Simulation summary

clean AlN(10-10), Si atom (in SiH3; bonded to 3 H, and to N of the surface) of the adsorbed product of the step SiH3(NiPr2) → SiH3* + NiPr2*, surface coverage 1.08 nm⁻² by HSE06 ΔSCF on r2SCAN+rVV10 geometries (remark: its lab check passed, but had no case like this; the product may have lower forms) → E_B(Si 2p3/2) (adsorbate-free surface E_vac = 0, calibrated to one experimental line) 106.37 eV
low-cristobalite SiO2 (101) facet carrying trimethylsilyloxy groups at 2.4/nm² and OH at 2.4/nm², surface Si atom (bonded to O and 2 C, and to O of the adsorbate; 1.4 Å below the adsorbate-free surface's top heavy atom) beside reacted SO2 (turned into CH3O2S (with CH3 from the slab, on Si)), surface coverage 0.61 nm⁻² by HSE06 ΔSCF on r2SCAN+rVV10 geometries (remark: its lab check passed, but had no case like this; one of several forms of this termination; other products may be lower) → E_B(Si 2p3/2) (adsorbate-free surface E_vac = 0, calibrated to one experimental line) 106.47 eV, XPS chemical shift of Si 2p3/2 from the substrate component -1.40 eV
ZnO(10-10) (wurtzite, clean surface), Si atom (in C4H13N2Si; bonded to H and 2 N, and to O of the surface) of the adsorbed product of the step SiH(NMe2)3 → SiH(NMe2)2* + NMe2*, surface coverage 0.75 nm⁻² by r2SCAN ΔSCF on r2SCAN+rVV10 geometries (remark: its lab check passed, but had no case like this; the product may have lower forms) → E_B(Si 2p3/2) (adsorbate-free surface E_vac = 0, calibrated to one experimental line) 107.21 eV
p(2×2) asymmetric-dimer reconstruction of clean Si(100), surface Si atom (bonded to 3 Si, and to N of the adsorbate; 0.3 Å below the adsorbate-free surface's top heavy atom) beside reacted Ta(NtBu)(NEt2)3 (split into C12H29N3Ta (on Si) and C4H10N (on Si)), surface coverage 0.42 nm⁻² by HSE06 ΔSCF on r2SCAN+rVV10 geometries (remark: its lab check passed, but had no case like this; other products may be lower) → E_B(Si 2p3/2) (adsorbate-free surface E_vac = 0, calibrated to one experimental line) 105.07 eV, XPS chemical shift of Si 2p3/2 from the substrate component 0.78 eV
bare β-Si3N4(0001), Si atom (in C8H21N2Si; bonded to H and 2 N, and to N of the surface) of reacted SiH2(NEt2)2 (split into C8H21N2Si (on N and Si) and H (on Si)), coverage 0.67 per nm² by r2SCAN ΔSCF on r2SCAN+rVV10 geometries (remark: its lab check passed, but had no case like this; the surface is metastable, as it has a lower form; other products may be lower) → E_B(Si 2p3/2) (adsorbate-free surface E_vac = 0, calibrated to one experimental line) 107.53 eV, XPS chemical shift of Si 2p3/2 from the substrate component 0.72 eV, Si 2p3/2 XPS shift due to initial-state effects, measured from the substrate's own peak 0.60 eV, Si 2p3/2 XPS shift due to final-state effects, measured from the substrate's own peak 0.12 eV
bare C54-phase TiSi2(001), surface Si atom (bonded to Si and 4 Ti, and to Zr of the adsorbate; level with the adsorbate-free surface's top heavy atom; one of 2 alike) beside reacted ZrCp(NMe2)3 (split into C9H17N2Zr (on Si and Ti) and C2H6N (on Ti)), surface coverage 0.64 nm⁻² by RPBE ΔSCF on r2SCAN+rVV10 geometries (remark: its lab check passed, but had no case like this; the thin slab distorts; the surface is metastable, as it has a lower form; other products may be lower) → binding energy of the Si 2p3/2 photoemission line (zero at the Fermi level, calibrated using one measured line) 99.10 eV, XPS chemical shift of Si 2p3/2 from the substrate component 0.02 eV
pristine (010) facet of Pnma NiSi (smallest lattice constant b), surface Si atom (bonded to 4 Ni and Si, and to C of the adsorbate; 0.1 Å above the adsorbate-free surface's top heavy atom) beside intact adsorbed CF3, surface coverage 0.89 nm⁻² by r2SCAN ΔSCF on r2SCAN+rVV10 geometries (remark: its lab check passed, but had no case like this; the thin slab distorts; the surface is metastable, as it has a lower form; at best metastable, as a reacted form is lower) → binding energy of the Si 2p3/2 photoemission line (zero at the Fermi level, calibrated using one measured line) 99.34 eV, XPS chemical shift of Si 2p3/2 from the substrate component -0.22 eV, Si 2p3/2 XPS shift due to initial-state effects, measured from the substrate's own peak -0.33 eV, Si 2p3/2 XPS shift due to final-state effects, measured from the substrate's own peak 0.11 eV
fluorinated anatase TiO2(101), with 5.2 terminal F and 5.2 bridging F per nm², Si atom (in H2ISi; bonded to 2 H and I, and to F of the surface) of reacted SiH2I2 (split into FH2ISi (with F from the slab, with no bond to the surface) and I (on Ti)), coverage 0.86 per nm² by HSE06 ΔSCF on r2SCAN+rVV10 geometries (remark: its lab check passed, but had no case like this; other products may be lower) → E_B(Si 2p3/2) (adsorbate-free surface E_vac = 0, calibrated to one experimental line) 108.18 eV
clean m-HfO2(001), Si atom (bonded to 3 H and N; one of 2 alike) of intact adsorbed trisilylamine, surface coverage 0.95 nm⁻² by HSE06 ΔSCF on r2SCAN+rVV10 geometries (remark: its lab check passed, but had no case like this; the surface is metastable, as it has a lower form; at best metastable, as a reacted form is lower; a bond of the surface opens) → E_B(Si 2p3/2) (adsorbate-free surface E_vac = 0, calibrated to one experimental line) 106.63 eV
Cl/Si0.5Ge0.5(100)-(2×1) with two Cl per dimer, one on each atom, surface Si atom (bonded to Cl and 2 Ge, and to O of the adsorbate; 1.7 Å below the adsorbate-free surface's top heavy atom) beside reacted N2O (split into N2 (with no bond to the surface) and O (on Si)), surface coverage 0.82 nm⁻² by PBEsol ΔSCF on r2SCAN+rVV10 geometries (remark: one random arrangement of the alloy; other products may be lower) → E_B(Si 2p3/2) (adsorbate-free surface E_vac = 0, calibrated to one experimental line) 106.77 eV, XPS chemical shift of Si 2p3/2 from the substrate component 1.41 eV